Simulation summary

Cu2ZnSnS4 in Pmn21, at 12 GPa
functional: PBEsol+D3(BJ)
calculated energy band gap: 0.46 eV

FeMn in P3̄m1
functional: EV93
average DOS within approximately ±0.2 eV of the Fermi level: 1.093 states/eV per atom

Sr2NaAuO4 in P4/mmm
functional: hybrid DFT (HSE06)
conduction-band effective mass: 0.62 m0

Pd₆S in R3̄m
functional: DFT (PBEsol)
lowest zone-center optical phonon frequency (negative if imaginary): -135.1 1/cm
reflectance (589 nm): 62.39 %
index of refraction at 589 nm: 2.724
absorption index k at 589 nm: 3.886
index of refraction at 193 nm: 1.290
absorption index k at 193 nm: 1.776